With r2SCAN, we obtain for tetragonal GaHf2Sb3 (No. 115) (on the lattice of Hf2SnSb3) an intrinsic resistivity at 300 K of 57.0 μΩ-cm.